- Ru(EtCp)2 adsorbed on fluorinated anatase TiO2(101), with 5.2 terminal F and 5.2 bridging F per nm², coverage 0.86 × 10¹⁴ cm⁻², molecular state: r2SCAN+rVV10 (remark: the gap nearly closes, so it's sensitive to the cell and method) closest nonbonded contact between adsorbate Ru and surface F 3.50 Å, largest change in d(Ru–C) from the free to the adsorbed molecule 0.050 Å, maximum adsorption-induced C–C bond length change 0.011 Å